[r²SCAN+rVV10] CaLa3Bi2 (space group P-4m2): minimum Ca–La interatomic distance = 3.34 Å, minimum La–Bi interatomic distance = 3.38 Å
[r2SCAN] Yb7Ni4InGe12 (space group P4/m): minimum Ni–Ge interatomic distance = 2.33 Å, minimum Yb–Ge interatomic distance = 2.94 Å, minimum In–Ge interatomic distance = 2.98 Å
[r2SCAN] RbSbSeO6 (space group P312): minimum Se–O interatomic distance = 1.82 Å, minimum Sb–O interatomic distance = 2.00 Å, minimum Rb–O interatomic distance = 2.88 Å
[r2SCAN] Ba2Ir3 (space group Cmce): shortest Ir–Ir bond length = 2.59 Å, minimum Ba–Ir interatomic distance = 3.24 Å
[r2SCAN] CrRh3 (space group Pm-3m): minimum Cr–Rh interatomic distance = 2.68 Å
[r2SCAN] CsEu(CO3)2 (space group C2/c): minimum C–O interatomic distance = 1.27 Å, minimum Eu–O interatomic distance = 2.37 Å, minimum Cs–O interatomic distance = 3.02 Å
[r2SCAN] BaSrCd2F8 (space group I-4): minimum Cd–F interatomic distance = 2.22 Å, minimum Sr–F interatomic distance = 2.50 Å, minimum Ba–F interatomic distance = 2.60 Å
[r2SCAN] Ag4PaF10 (space group I4/m): minimum Pa–F interatomic distance = 2.21 Å, minimum Ag–F interatomic distance = 2.31 Å
[r²SCAN+rVV10] C13H8Br2INO (space group P-1): minimum C–I interatomic distance = 2.10 Å
[r2SCAN] SrAuGa3 (space group I4mm): minimum Au–Ga interatomic distance = 2.58 Å, minimum Sr–Ga interatomic distance = 3.32 Å
[r²SCAN+rVV10] Ba8RhP3Br4 (space group R-3m): minimum Ba–Rh interatomic distance = 3.10 Å, minimum Ba–P interatomic distance = 3.16 Å, minimum Ba–Br interatomic distance = 3.47 Å
[r2SCAN] Ti2NiCu (space group P4/mmm): minimum Ti–Ni interatomic distance = 2.60 Å, minimum Ti–Cu interatomic distance = 2.65 Å
[r²SCAN+U+rVV10] RbAgMn2Br8 (space group P-3): minimum Mn–Br interatomic distance = 2.44 Å, minimum Ag–Br interatomic distance = 2.68 Å, minimum Rb–Br interatomic distance = 3.72 Å
[r²SCAN+rVV10] LiTl5Br6 (space group C2/m): minimum Li–Br interatomic distance = 2.76 Å, minimum Tl–Br interatomic distance = 3.18 Å
[r2SCAN] ZrPdSi3 (space group P2/m): minimum Pd–Si interatomic distance = 2.31 Å, shortest Si–Si bond length = 2.34 Å, minimum Zr–Si interatomic distance = 2.81 Å
[r2SCAN] TbPdGe2 (space group Immm): shortest Ge–Ge bond length = 2.42 Å, minimum Pd–Ge interatomic distance = 2.47 Å, minimum Tb–Ge interatomic distance = 3.00 Å, minimum Tb–Pd interatomic distance = 3.19 Å
[r2SCAN] Dy4Rh7Ge6 (space group Im-3m): minimum Rh–Ge interatomic distance = 2.56 Å, minimum Dy–Rh interatomic distance = 2.95 Å
[r²SCAN+rVV10] RbCaInTe3 (space group Cmcm): minimum In–Te interatomic distance = 2.74 Å, minimum Ca–Te interatomic distance = 3.19 Å, minimum Rb–Te interatomic distance = 3.69 Å
[r²SCAN+rVV10] Ni(IO3)2·4H2O (space group P2_1/c): minimum H–O interatomic distance = 0.98 Å, minimum I–O interatomic distance = 1.81 Å, minimum Ni–O interatomic distance = 2.01 Å
[r2SCAN] CaAgGa (space group Imm2): shortest Ga–Ga bond length = 2.65 Å, minimum Ag–Ga interatomic distance = 2.67 Å, minimum Ca–Ag interatomic distance = 3.12 Å, minimum Ca–Ga interatomic distance = 3.14 Å
[r2SCAN] Pd3PtCu6 (space group P2_1/m): shortest Cu–Cu bond length = 2.50 Å, minimum Pd–Cu interatomic distance = 2.52 Å, minimum Pt–Cu interatomic distance = 2.53 Å
[r2SCAN] LiCr2S4 (space group Fd-3m): minimum Li–S interatomic distance = 2.33 Å, minimum Cr–S interatomic distance = 2.40 Å
[r2SCAN] Mg3PtAg2 (space group P-3m1): minimum Mg–Ag interatomic distance = 2.73 Å, minimum Mg–Pt interatomic distance = 2.75 Å
[r²SCAN+rVV10] Hg2TiV2S6 (space group C2/m): minimum V–S interatomic distance = 2.36 Å, minimum Ti–S interatomic distance = 2.38 Å, shortest Hg–Hg bond length = 2.86 Å